DFT results

- CsKBe2Cl6 (space group C2/c): DFT-HSE06 theoretical minimum direct band gap 6.82 eV, theoretical band gap with SOC 6.73 eV
- Ag3Sn2Ge3P6 (space group I-43m): GW (G₀W₀@r2SCAN) theoretical minimum direct band gap 0.60 eV, spectral weight of the quasiparticle peak at the VBM 0.76, quasiparticle residue at the bottom of the conduction band 0.77, theoretical band gap with SOC 0.56 eV, theoretical spin-orbit-corrected direct band-gap energy 0.59 eV
- ZnLuFrTe3 (space group Cmcm, #63): r2SCAN+rVV10 theoretical minimum direct band gap 1.66 eV, theoretical band gap with SOC 1.42 eV, theoretical spin-orbit-corrected direct band-gap energy 1.42 eV
- C14N4Cl4F6 (space group P-1): r2SCAN+rVV10 theoretical minimum direct band gap 2.23 eV
- NaTlBeCl4 (space group P21/m): DFT-HSE06 theoretical minimum direct band gap 5.82 eV, theoretical band gap with SOC 5.09 eV, theoretical spin-orbit-corrected direct band-gap energy 5.27 eV
- GdLiSe2 (space group I41/amd, #141): DFT-HSE06 theoretical minimum direct band gap 2.43 eV
- CrSmTeO6 (space group P-31c, #163): DFT-HSE06 (remark: 4f levels left out) theoretical minimum direct band gap 4.63 eV, theoretical band gap with SOC 4.48 eV
- CrO(PO4) (space group Cc): r2SCAN+U theoretical minimum direct band gap 1.72 eV
- In6TeO12 (space group R-3, #148): GW (G₀W₀@r2SCAN) theoretical minimum direct band gap 3.20 eV, spectral weight of the quasiparticle peak at the VBM 0.77, quasiparticle residue at the bottom of the conduction band 0.83, theoretical band gap with SOC 3.20 eV, theoretical spin-orbit-corrected direct band-gap energy 3.20 eV
- VSrRbF6 (space group Imma, #74): r2SCAN+U theoretical minimum direct band gap 2.12 eV
- Na3Li3Fe2F12 (space group Ia-3d): DFT-HSE06 theoretical minimum direct band gap 5.41 eV
- TcRb5O4F2 (space group Amm2, #38): DFT-HSE06 theoretical minimum direct band gap 2.41 eV
- Ta2Ni3Se8 (space group Pbam): DFT-HSE06 theoretical minimum direct band gap 1.07 eV, theoretical band gap with SOC 0.86 eV, theoretical spin-orbit-corrected direct band-gap energy 1.03 eV
- K2CsBS3 (space group Pmmn, #59): r2SCAN+rVV10 theoretical minimum direct band gap 3.18 eV
- PdCoRb2Cl6 (space group R-3m, #166): DFT-HSE06 theoretical minimum direct band gap 2.28 eV
- RbMgRhF6 (space group Imma): DFT-HSE06 theoretical minimum direct band gap 3.80 eV, theoretical band gap with SOC 3.70 eV
- C8H16Ag2N8Pt (space group P-1, #2): DFT-HSE06 theoretical minimum direct band gap 3.54 eV, theoretical band gap with SOC 3.38 eV, theoretical spin-orbit-corrected direct band-gap energy 3.42 eV
- ZrPu3Rb2O12 (space group Cm, #8): DFT-HSE06 theoretical minimum direct band gap 2.11 eV
- RhNa2KH6 (space group P-3m1, #164): DFT-HSE06 theoretical minimum direct band gap 3.88 eV, theoretical band gap with SOC 3.82 eV, theoretical spin-orbit-corrected direct band-gap energy 3.82 eV
- cubic ZrMnF6: DFT-HSE06 theoretical minimum direct band gap 5.94 eV
- PuKRb2F6 (space group P21/c, #14): DFT-HSE06 theoretical minimum direct band gap 3.63 eV
- Cs2P2S6 (space group Immm, #71): GW (G₀W₀@r2SCAN) theoretical minimum direct band gap 3.96 eV, spectral weight of the quasiparticle peak at the VBM 0.77, quasiparticle residue at the bottom of the conduction band 0.80, theoretical band gap with SOC 3.96 eV, theoretical spin-orbit-corrected direct band-gap energy 3.96 eV
- RbAuPo (space group Pmma): DFT-HSE06 theoretical minimum direct band gap 1.39 eV, theoretical band gap with SOC 0.93 eV, theoretical spin-orbit-corrected direct band-gap energy 1.08 eV
- Nb4Li3NaO12 (space group Im-3, #204): DFT-HSE06 theoretical minimum direct band gap 3.87 eV, theoretical band gap with SOC 3.81 eV
- C4H12I5N (space group C2/c, #15): DFT-HSE06 theoretical minimum direct band gap 1.94 eV, theoretical band gap with SOC 1.74 eV, theoretical spin-orbit-corrected direct band-gap energy 1.74 eV
- InCaNaBr6 (space group P-31c, #163): DFT-HSE06 theoretical minimum direct band gap 3.77 eV, theoretical band gap with SOC 3.69 eV
- AlBiBa2O6 (space group R-3m, #166): DFT-r2SCAN theoretical minimum direct band gap 1.37 eV, theoretical band gap with SOC 1.40 eV
- C12H26Br2N2O2 (space group P-1, #2): DFT-HSE06 theoretical minimum direct band gap 6.40 eV, theoretical band gap with SOC 6.35 eV
- YK2IO6 (space group Fm-3m, #225): DFT-HSE06 theoretical minimum direct band gap 4.28 eV, theoretical band gap with SOC 4.25 eV, theoretical spin-orbit-corrected direct band-gap energy 4.29 eV
- InSmRb2I6 (space group R3, #146): DFT-HSE06 (remark: 4f levels left out) theoretical minimum direct band gap 3.07 eV
- Eu2AsBr (space group R-3m, #166): DFT-HSE06 theoretical minimum direct band gap 0.89 eV
- Y2CoF8 (space group C2/m): DFT-HSE06 theoretical minimum direct band gap 5.10 eV